crystal; symmetry; theory; density [g cm⁻³]; decomposition energy ΔE_d (compound minus competing phases) [meV atom⁻¹]; cohesive energy (E_coh) [eV/atom]
Lu2Sc2Hf3O12; P-1; DFT (PBE); 8.20; 11; 7.36